{"compound": "Sc4In3N7", "space_group": "R3m", "method": "vdW-DF", "relative energy vs. the R-3m ordering with 29% heteroatomic pairs [meV atom⁻¹]": -0.513}
{"compound": "ordered Sc0.6Al0.4N", "space_group": "R-3m", "system": "ε_biax = -1.5% in the (0001) plane", "method": "AM05", "strain energy per atom [meV atom⁻¹]": 8.227, "direction-averaged in-plane stress σ_ip (positive for tension) [GPa]": -8.689}
{"compound": "AlHf", "space_group": "P4/mmm", "method": "PET-MAD-S 1.6 (machine-learned potential)", "compression modulus [GPa]": 113}
{"compound": "CoNi3V8", "space_group": "Pm-3m", "method": "PW91", "magnetization M [Bohr magnetons per atom]": 0.00}
{"compound": "ordered MgS0.75Te0.25", "space_group": "Cm", "method": "PBEsol", "effective mass of electrons [m₀]": 0.25}
{"compound": "BeAg4O6", "space_group": "R-3m", "method": "PBE", "ρ_calc [g cm⁻³]": 5.485, "mean NN distance [angstrom]": 1.977, "unit-cell edge length a [angstrom]": 6.743, "mean first-shell distance ⟨R⟩ for the Ag site [angstrom]": 2.196}
{"compound": "K4O4Sn", "space_group": "P-43m", "method": "HSE06@PBE", "theoretical min. direct gap [eV]": 4.287}
{"compound": "Al2FeMnSn2", "space_group": "P-4m2", "system": "(001) biaxial strain, ε_∥ = -3.6%, ε_⊥ = 0", "method": "LDA", "magnetization M [Bohr magnetons per atom]": 0.38}
{"compound": "Al3N2P", "space_group": "P3m1", "method": "PET-OMat-S (machine-learned potential)", "cell volume per atom [Å^3/atom]": 13.4}
{"compound": "delta-Al3Pd2", "space_group": "P-3m1", "method": "LDA", "remark": "doubtful: it includes the strain energy of another functional's geometry", "E_form [eV per atom]": -0.81}
{"compound": "CuMn3Zn4", "space_group": "Im-3m", "system": "ε_biax = -1% in the (111) plane", "method": "PBE", "remark": "doubtful", "perpendicular strain ε_⊥ along the (111) normal [%]": 0.258}
{"compound": "InN3Y2", "space_group": "I4/mmm", "method": "PET-OMat-S (machine-learned potential)", "compression modulus [GPa]": 147}
{"compound": "Al3PAs2", "space_group": "Cmc21", "system": "+3% uniaxial strain along [010], other dimensions held", "method": "PBEsol", "low-frequency dielectric constant": 11.6}
{"compound": "Cd2F6Zn", "space_group": "P-3m1", "method": "SevenNet-l3i5 (machine-learned potential)", "remark": "without LO-TO splitting", "ω_max(Γ) [cm⁻¹]": 367}
{"compound": "MnO2", "space_group": "P42nm", "method": "PBE", "magnetization M [Bohr magnetons per atom]": 0.00}
{"compound": "BP", "system": "atomically thin sheet", "method": "WC", "theoretical band gap [eV]": 0.87}
{"compound": "CaCrF4", "space_group": "I4/mcm", "system": "treated as non-magnetic", "method": "r2SCAN", "remark": "doubtful: it includes the strain energy of another functional's geometry", "total energy with respect to the ferromagnetically initialized calculation [meV per Cr atom]": 3630}
{"compound": "Ni2GeSi", "space_group": "Pmc21", "system": "-3.6% uniaxial strain along [100], other dimensions held", "method": "r2SCAN", "density of states at the Fermi level [states/eV per atom]": 0.289}
{"compound": "NbO6Sr2Ti", "space_group": "P4/mmm", "system": "ε_biax = +1% in the (001) plane", "method": "PBEsol", "perpendicular strain ε_⊥ along the (001) normal [%]": -0.512}
{"compound": "AgMn", "space_group": "Pm-3m", "system": "lattice parameters set to CdAg values", "method": "r2SCAN", "density of states within about 0.2 eV of the Fermi energy [states/eV per atom]": 0.454, "⟨v_F⟩ [10⁵ m/s]": 8.614, "electron spin polarization in an energy window around E_F [%]": -35.24, "G_H [GPa]": 27.23, "polycrystalline Young's modulus (Hill) [GPa]": 69.68, "c11 [GPa]": 67.95}
{"compound": "Cu2OSe", "space_group": "R-3m", "method": "PBEsol", "density of states within about 0.2 eV of the Fermi energy [states/eV per atom]": 0.426, "⟨v_F⟩ [10⁵ m/s]": 5.443}
{"compound": "ClCsFRb", "space_group": "P4mm", "system": "under uniaxial strain of +1% in the [110] direction", "method": "SevenNet-l3i5 (machine-learned potential)", "cell volume per atom [Å^3/atom]": 35.8}
{"compound": "B20 FeSi", "method": "PBE", "cell volume per atom [Å^3/atom]": 11.0}
{"compound": "Cd4CuEu", "space_group": "P-62m", "method": "PBE+U", "E_form [eV per atom]": -0.18}
{"compound": "PbSi", "space_group": "I-4m2", "method": "PBEsol", "theoretical band gap [eV]": 0.00}
{"compound": "Al3B3PSb5", "space_group": "P3m1", "method": "LDA", "ρ_calc [g cm⁻³]": 4.848, "mean NN distance [angstrom]": 2.306, "unit-cell edge length a [angstrom]": 3.887, "c-axis lattice parameter [angstrom]": 19.72, "average of the 4 shortest interatomic distances from the B site [angstrom]": 2.307}
{"compound": "CdMgC2S6", "space_group": "R-3", "system": "+0.5% biaxial strain in the (0001) plane", "method": "r2SCAN", "perpendicular strain ε_⊥ along the (0001) normal [%]": -0.568}
{"compound": "Mg3SeTe2", "space_group": "P3m1", "method": "PBEsol", "unit-cell edge length a [angstrom]": 4.431, "c-axis lattice parameter [angstrom]": 10.88, "ρ_calc [g cm⁻³]": 3.653, "mean NN distance [angstrom]": 2.676, "shortest Mg–neighbor distance in the first coordination shell [angstrom]": 2.570, "largest Mg–ligand distance in the first coordination shell [angstrom]": 2.785}
{"compound": "GeLa2MgO6", "space_group": "P4/mmm", "method": "PBEsol", "E_form [eV per atom]": -2.88}
{"compound": "Al2HfO6Pb", "space_group": "P4/mmm", "system": "at 6 GPa", "method": "HSE06@PBE", "theoretical min. direct gap [eV]": 4.145}
{"compound": "ordered W0.5Mo0.5N", "space_group": "P-3m1", "system": "ε_biax = +1.2% in the (0001) plane", "method": "PBE+rVV10L", "density of states within about 0.2 eV of the Fermi energy [states/eV per atom]": 0.452, "⟨v_F⟩ [10⁵ m/s]": 7.100, "strain energy per atom [meV atom⁻¹]": 5.922, "direction-averaged in-plane stress σ_ip (positive for tension) [GPa]": 7.622}
{"compound": "ordered Ge0.375Si0.625", "space_group": "Cm", "system": "under uniaxial strain of +0.75% in the [100] direction", "method": "Tersoff (force field)", "cell volume per atom [Å^3/atom]": 21.0}